DFT results

When intact adsorbed SiH2 on clean Mo(110) surface (adsorbed at a surface density of 0.89 × 10¹⁴ per cm²) is calculated with r2SCAN on r2SCAN+rVV10 geometries (remark: at best metastable, as a reacted form is lower), the work function with the adsorbate present is 4.60 eV.
We ran r2SCAN on r2SCAN+rVV10 geometries on reacted NF3 (split into F2HN (with H from the slab, with no bond to the surface) and F (on Ti)) on TiN(111) with a full NH adlayer extending the nitrogen sublattice (adsorbed at a surface density of 1.08 × 10¹⁴ per cm²) (remark: an idealized termination; other products may be lower) and found that its work function with the adsorbate present is 4.01 eV.
When the adsorbed product of the step OMe* → O* + CH3* (earlier: OMe is adsorbed alone) on clean Rh(111) surface (adsorbed at a surface density of 1.01 × 10¹⁴ per cm²) is calculated with r2SCAN on r2SCAN+rVV10 geometries (remark: the product may have lower forms), the work function with the adsorbate present is 5.00 eV.
We ran r2SCAN on r2SCAN+rVV10 geometries on reacted MoF6 (split into F4Mo (on Ta) and 2 × F (on Ta)) on bare θ-TaN(0001), ending in Ta (coverage 1.12 per nm²) (remark: the surface is metastable, as it has a lower form; other products may be lower) and found that its work function with the adsorbate present is 5.30 eV.
When the adsorbed product of the step AlCl3 → AlCl2* + Cl* on clean W(110) surface (adsorbed at a surface density of 0.88 × 10¹⁴ per cm²) is calculated with r2SCAN on r2SCAN+rVV10 geometries (remark: the product may have lower forms), the work function with the adsorbate present is 5.28 eV.
When intact adsorbed Hf(OMe)4 on Ru(0001) fully covered with fcc-site H (adsorbed at a surface density of 0.99 × 10¹⁴ per cm²) is calculated with r2SCAN on r2SCAN+rVV10 geometries, the work function with the adsorbate present is 4.10 eV.
When intact adsorbed Me2S2 on bare Cu(111) (coverage 1.14 per nm²) is calculated with r2SCAN on r2SCAN+rVV10 geometries (remark: at best metastable, as a reacted form is lower), the work function with the adsorbate present is 3.33 eV.
We ran r2SCAN on r2SCAN+rVV10 geometries on intact adsorbed InMe3 on CoSi2(111) without adsorbates, its outer trilayer consisting of one Co plane between two Si planes (adsorbed at a surface density of 0.91 × 10¹⁴ per cm²) (remark: at best metastable, as a reacted form is lower) and found that its work function with the adsorbate present is 5.46 eV.
When intact adsorbed SiH2 on bare NiSi(010), in the setting Pnma, whose b is the shortest axis (coverage 0.89 per nm²) is calculated with r2SCAN on r2SCAN+rVV10 geometries (remark: the thin slab distorts; the surface is metastable, as it has a lower form; at best metastable, as a reacted form is lower; a bond of the surface opens), the work function with the adsorbate present is 4.86 eV.
When intact adsorbed AlMe2Cl on clean Co(0001) surface (adsorbed at a surface density of 1.19 × 10¹⁴ per cm²) is calculated with r2SCAN on r2SCAN+rVV10 geometries (remark: partly dissociated, with a bond stretched by over 18%; at best metastable, as a reacted form is lower), the work function with the adsorbate present is 4.46 eV.
We ran r2SCAN on r2SCAN+rVV10 geometries on the adsorbed product of the step Pt(MeCp)Me3 → C9H15Pt* + H* (Pt(MeCp)Me3 dissociates at a C-H bond of the ring's methyl) on bare Pt(111) (coverage 0.94 per nm²) (remark: the program warned about the relaxation's electronic state; the product may have lower forms) and found that its work function with the adsorbate present is 4.01 eV.
We ran r2SCAN on r2SCAN+rVV10 geometries on intact adsorbed SiH2(NEt2)2 on clean Ir(111) surface (adsorbed at a surface density of 0.63 × 10¹⁴ per cm²) (remark: at best metastable, as a reacted form is lower) and found that its work function with the adsorbate present is 4.45 eV.